Simulation summary

crystal	symmetry	system	functional	remark	result
non-crystalline In–Ga–Zn oxide with [In]:[Ga]:[Zn] = 10:1:1	-	O atom (bonded to 2 In and 1 Ga; 3.20 Å from the defect) at an O vacancy with one H 3.1 Å away (charge -1; as H on metal; the missing O was bonded to 4 In; the metals nearest to the vacant site are In at 1.7 Å, In at 1.9 Å, In at 2.2 Å, In at 3.1 Å and In at 3.7 Å)	LAK on r2SCAN geometries	such values missed their lab check; a learned potential made the glass; it may ionize in a larger cell; metals trap two of the electrons, and in HSE06 such forms are almost never as stable as charge +1	quadrupole coupling C_Q of ¹⁷O 3.06 MHz
4H-SiC	P63mc	Sc on Si's site next to interstitial O, 4H polytype, charge +1, C1 but nearly Cs symmetry	PBEsol at r2SCAN's lattice	the ground state's spin is unsure	bond length O-C (at the defect) 1.371 Å
monoclinic HfO2	No. 14	defect pair of a Ti substitutional on Hf and the O self-interstitial, charge +1, spin 1/2, about C1 symmetry, nucleus: Ti with 7 O at 1.88 to 2.28 Å, part of the defect, 2.96 Å from the atom with the most spin	r2SCAN on HSE06 geometries	-	net spin on the atom (in its Voronoi cell) -0.006 electrons
HfN	No. 225	Nb at an interstitial site	DFT-r2SCAN	-	Bader charge of Nb 0.62 e; magnetic moment of Nb 0 μB; relaxation volume 28.3 Å³; shortest Nb-N distance 2.06 Å; shortest Nb-Hf distance 2.25 Å
trisilylamine adsorbed on bare bixbyite In2O3(111)	-	undissociated, 0.56 molecules/nm²	r2SCAN+rVV10	at best metastable, as a reacted form is lower in r2SCAN+rVV10	net Bader charge on the adsorbate 0.16 e; vacuum level shift on adsorption 0.12 eV
ML NbOI2 (NbOI2 structure)	-	-2% uniaxial strain along the halogen-bridged direction with the perpendicular axis clamped, polar-start relaxation	DFT-PBEsol	not checked against measurements	2D stress along the metal-oxygen chain axis (positive if tensile) -0.11 N/m; 2D stress along the halogen-bridged axis (positive if tensile) -1.43 N/m
cubic Y2O3	-	defect pair of a Ca substitutional on Y and a N substitutional on O, charge state -1, total spin 1/2, Y site with CN = 6 (avg. Y–O 2.28 Å), point group ≈ C1	DFT-HSE06	-	net spin on all the Ca atoms 0.03 electrons; net spin on all the N atoms 0.88 electrons; net spin on all the O atoms 0.09 electrons; net spin on all the Y atoms -0.01 electrons
substitutional N_O defect at the (010) 180° domain wall of Pca2_1 HfO2	-	with the tetragonal pattern kept and the polar layers in register, at -2% biaxial strain across the polar axis, charge -1, defect at (0.25, 0.75, 0.25) of the non-polar parent's cell, 3-fold O site, one defect per 52 Å² of wall, wall moving with oxygen staying in its cation tetrahedron	r2SCAN+rVV10	not checked against measurements	barrier for the same area of wall without the defect 0.163 eV
MgZn3Se4	P-43m	interstitial Ni, an ordered alloy	DFT-HSE06	a lower state may be missing; this method missed its lab check on levels	zero phonon line (hole capture at charge 0) 2.12 eV; relaxation energy (hole capture at charge 0) 0.47 eV; mean phonon energy (hole capture at charge 0) 22 meV; lower bound on the Huang Rhys factor (hole capture at charge 0) 21.5; classical barrier to nonradiative capture (hole capture at charge 0) 1.44 eV; emission peak if radiative (hole capture at charge 0) 1.65 eV
F on O's site in amorphous InGaZnO4 (cooled at 3 K/ps)	-	at an O site originally bonded to Ga at 1.89 Å, Ga at 1.89 Å, Ga at 1.92 Å	DFT-HSE06	a learned potential made the glass; not checked against measurements; one site in one model; one of its charges may have a lower form; includes a lasting rearrangement of the glass	transition level below conduction band (+1/-1) -0.79 eV
amorphous Ta2O5 with 4.7 OH per nm²	-	reaction O-Zr(NMe2)3* + H2O → O-Zr(NMe2)2(OH)* + HNMe2 (co-reactant's ligand exchange; following O-H* + Zr(NMe2)4 → O-Zr(NMe2)3* + HNMe2; the grafted Zr is bonded to two O and one OH of the surface), 1.27 nm² cell	transition-state theory on RPBE//r2SCAN+rVV10	r2SCAN+rVV10 missed its lab check on barriers; a higher saddle may lie on the way; one patch of a glass that a learned potential made; the reference surface relaxed to a lower form; the starting fragment isn't quite the equation's	log10 of the rate of crossing the barrier in s⁻¹ (from the gas at 1 Torr, per free site, 100 °C) -5.0; log10 of the rate of crossing the barrier in s⁻¹ (from the gas at 1 Torr, per free site, 200 °C) -3.4; log10 of the rate of crossing the barrier in s⁻¹ (from the gas at 1 Torr, per free site, 300 °C) -2.4; log10 of the rate of crossing the barrier in s⁻¹ (from the gas at 1 Torr, per free site, 400 °C) -1.7; log10 of the rate constant of crossing the barrier in s⁻¹ (from the adsorbed state, 100 °C) -0.3; log10 of the rate constant of crossing the barrier in s⁻¹ (from the adsorbed state, 200 °C) 2.4
SiH3 adsorbate on the Co/Si-terminated CoSi(100) surface carrying 1.9 C2H5C5H4 per nm²	-	cell cross-section 1.56 nm^2	r2SCAN+rVV10//rev-vdW-DF2	the same calculation in rev-vdW-DF2 missed its lab check on clean surfaces; the slab's lower magnetic state isn't used	formation energy (against SiH4(g) and H2(g)) -1.52 eV
Sc- and W-codoped o-ZrO2 (Pca2₁), Sc at 12.5% and W at 6.25% of the cation sublattice	-	σ = 0, single SQS configuration, Zr26Sc4W2O64	HSE06 on r2SCAN+rVV10 geometries	not checked against measurements	calculated band gap (counting any defect levels) 3.77 eV
bare Rh(111)	-	C atom (in CH3; bonded to 3 H, and to 3 Rh of the surface; one of 2 alike) of the adsorbed product of the step AlMe2* → AlMe* + Me* (earlier: AlMe3 monomer dissociates at its bond to Me), coverage 1.01 per nm²	RPBE ΔSCF on r2SCAN+rVV10 geometries	not checked against measurements; the product may have lower forms	core-level C 1s binding-energy shift (relative to C bonded to 3 H and Al in gaseous AlMe3, after adding the adsorbate-free surface's work function) -0.35 eV
β-Si3N4(0001) (NH2: 6.0 nm⁻², NH: 6.0 nm⁻²)	-	band of the less bonded N-H stretch of hydrogen-bonded NH2 bonded to Hf and Si (one mode per cell) at the reacting site after the step N-H* + HfI4 → N-HfI3* + HI, supercell cross-section 1.5 nm²	DFT-PBEsol	not checked against measurements; the product may have lower forms	infrared intensity (per cell, field normal to the surface) 13 km/mol
bare GaAs (110) substrate	-	F atom (bonded to C; 3.6 Å above the adsorbate-free surface's top heavy atom; one of 3 alike) of intact adsorbed hexafluoroacetylacetone (enol), at a coverage of 0.74/nm²	HSE06 ΔSCF on r2SCAN+rVV10 geometries	not checked against measurements	core-level F 1s binding-energy shift (relative to F bonded to C in gaseous Hhfac, F-C 1.35 Å) -2.21 eV